Calculated properties

At the GGA-PBEsol level, cubic Cu$_3$TaSe$_4$ in P-43m shows a highest Γ-point phonon frequency of the simulation cell of 279.1 cm-1.

At the GGA-PBE level, cubic Sn$_5$Si$_3$ in P-43m shows a highest Γ-point phonon frequency of the simulation cell of 317.8 cm-1 and a mixing energy relative to Si and Sn in the Fd-3m structure of 137.8 meV per atom.

At the MACE-MPA-0 (machine-learned potential) level, monoclinic Zn$_4$SnGe$_3$O$_{12}$ in Cm shows a highest Γ-point phonon frequency of the simulation cell of 861.7 cm-1.

At the GGA-PBEsol level, monoclinic InAl$_2$GaAs$_3$Sb in Cm shows a highest Γ-point phonon frequency of the simulation cell of 346.9 cm-1 and an E$_{mix}$ (ref. InGa$_3$As$_3$Sb and InAl$_3$As$_3$Sb, both Cm) of 4.961 meV per atom.

According to MACE-MPA-0 (machine-learned potential), orthorhombic HfTa$_3$Se$_8$ in Pmmm has a highest Γ-point phonon frequency of the simulation cell of 227.7 cm-1.

At the DFT-LDA level, monoclinic SnPbGe$_2$Se$_4$ in Pm shows a highest Γ-point phonon frequency of the simulation cell of 203.1 cm-1.

According to SevenNet-l3i5 (machine-learned potential), Ba2CaHfZr2O9 in Amm2 has a highest Γ-point phonon frequency of the simulation cell of 768.9 cm-1.

According to DFT-LDA, cubic AlN in F-43m has a highest Γ-point phonon frequency of the simulation cell of 720.6 cm-1.

At the r²SCAN level, Ag2BrCl in P4/mmm shows a highest Γ-point phonon frequency of the simulation cell of 157.6 cm-1 and an E$_{mix}$ (ref. AgCl and AgBr, both Fm-3m) of 6.247 meV per atom.

According to GGA-PBE, tetragonal Al$_3$GaTe$_4$ in I-42m has a highest Γ-point phonon frequency of the simulation cell of 300.1 cm-1.

According to GGA-PBE, monoclinic SnPbSi$_2$Ge$_4$ in Pm has a highest Γ-point phonon frequency of the simulation cell of 358.7 cm-1 and an E$_{mix}$ (ref. SnSi$_3$Ge$_4$ and SnPb$_3$Ge$_4$, both Amm2) of 50.84 meV per atom.

According to r²SCAN, Ga2AlP3 in I-4m2 has a highest Γ-point phonon frequency of the simulation cell of 453.1 cm-1.

At the GFN1-xTB (tight binding) level, tetragonal SnSi$_3$ in P-4m2 shows a highest Γ-point phonon frequency of the simulation cell of 453.6 cm-1 and a mixing energy relative to Si and Sn in the Fd-3m structure of 77.84 meV per atom.

According to r²SCAN, MgCdSi2As4 in I-4 has a highest Γ-point phonon frequency of the simulation cell of 389.6 cm-1 and an E$_{mix}$ (ref. MgSiAs$_2$ and CdSiAs$_2$, both I-42d) of -1.576 meV per atom.

According to SevenNet-l3i5 (machine-learned potential), LuYIr6B2C2 in P-6m2 has a highest Γ-point phonon frequency of the simulation cell of 724.8 cm-1.

At the GGA-PBE level, cubic NaLi$_3$F$_4$ in Pm-3m shows a highest Γ-point phonon frequency of the simulation cell of 446.0 cm-1 and an E$_{mix}$ (ref. LiF and NaF, both Fm-3m) of 69.57 meV per atom.

At the r²SCAN level, B1 LiCl shows a highest Γ-point phonon frequency of the simulation cell of 237.6 cm-1.

According to SevenNet-l3i5 (machine-learned potential), monoclinic SrPbZrTiO$_6$ in Pm has a highest Γ-point phonon frequency of the simulation cell of 711.6 cm-1.

According to GGA-PBE, tetragonal Rb$_2$SnBrCl$_5$ in I4mm has a highest Γ-point phonon frequency of the simulation cell of 282.9 cm-1 and an E$_{mix}$ (ref. Rb$_2$SnCl$_6$ and Rb$_2$SnBr$_6$, both Fm-3m) of 2.283 meV per atom.

According to GGA-PBE, trigonal CsKPtC$_2$ in P3m1 has a highest Γ-point phonon frequency of the simulation cell of 1823 cm-1.

According to SevenNet-l3i5+D3(BJ) (machine-learned potential), monoclinic GeSn$_2$N$_4$ in Pm has a highest Γ-point phonon frequency of the simulation cell of 805.8 cm-1.

According to PBE+D4, tetragonal In$_2$SbAs in P-4m2 has a highest Γ-point phonon frequency of the simulation cell of 197.8 cm-1 and an E$_{mix}$ (ref. InAs and InSb, both F-43m) of 20.40 meV per atom.

At the GGA-PBEsol level, α-NaS in P-62m shows a highest Γ-point phonon frequency of the simulation cell of 468.4 cm-1.

According to PET-MAD-S 1.6 (machine-learned potential), monoclinic ZrSe$_2$ in P2$_1$/c has a highest Γ-point phonon frequency of the simulation cell of 254.1 cm-1.

At the PET-OMat-S (machine-learned potential) level, a two-dimensional (2D) nanosheet of AlB$_3$N$_4$ shows a highest Γ-point phonon frequency of the simulation cell of 1262 cm-1.

According to GGA-PBEsol, trigonal TiSn$_2$SiO$_8$ in P3m1 has a highest Γ-point phonon frequency of the simulation cell of 1077 cm-1.

At the GFN1-xTB (tight binding) level, In2AsP in P-4m2 shows a highest Γ-point phonon frequency of the simulation cell of 326.4 cm-1 and an E$_{mix}$ (ref. InAs and InP, both F-43m) of -25.58 meV per atom.

At the PBEsol+D3(BJ) level, cubic Hg$_4$Te$_3$S in P-43m shows a highest Γ-point phonon frequency of the simulation cell of 234.3 cm-1 and an E$_{mix}$ (ref. HgTe and HgS, both F-43m) of 21.24 meV per atom.

According to revPBE, cubic Li$_3$TlSe$_3$ in Pm-3m has a highest Γ-point phonon frequency of the simulation cell of 214.5 cm-1.

According to SevenNet-l3i5 (machine-learned potential), tetragonal BaSr$_3$Al$_2$Nb$_2$O$_{12}$ in I4mm has a highest Γ-point phonon frequency of the simulation cell of 880.3 cm-1.

According to r²SCAN, monoclinic Ba$_2$Se$_3$S in Pc has a highest Γ-point phonon frequency of the simulation cell of 349.8 cm-1 and an E$_{mix}$ (ref. BaSe$_2$ and BaS$_2$, both C2/c) of 10.65 meV per atom.

At the GGA-PBEsol level, cubic SnSi$_7$ in P-43m shows a highest Γ-point phonon frequency of the simulation cell of 475.2 cm-1 and a mixing energy relative to Si and Sn in the Fd-3m structure of 78.69 meV per atom.